amorphous InGaZnO4 (cooled at 270 K/ps), O atom (bonded to 2 In and 1 Zn; to 2 In and 2 Zn without the defect; 3.03 Å from the defect) at an O vacancy holding one H (charge -1; as H on metal; the missing O was bonded to 1 In, 1 Ga and 2 Zn; nearest metals Zn at 1.8 Å, In at 2.0 Å, Ga at 2.2 Å, Zn at 2.3 Å and In at 3.4 Å); LAK on r²SCAN geometries (remark: such values missed their lab check; a learned potential made the glass; it may ionize in a larger cell; metals trap two of the electrons, and in HSE06 such forms are almost never as stable as charge +1; includes a lasting rearrangement of the glass); oxygen-17 quadrupolar coupling C_Q: 3.82 MHz